DFT results

| formula | case | method | shortest Al-Si distance from the solute [Å] | shortest Al-W distance from the solute [Å] | Bader charge of the Al solute [e] | V_Voronoi of the Al solute [Å3] |
|---|---|---|---|---|---|---|
| Al on the Si site at the (114)[1-10] symmetric tilt grain boundary in C11b WSi2 | lowest-energy site, one solute atom per 0.82 nm² | DFT (r2SCAN) | 2.54 | 2.64 | 2.07 | 13.7 |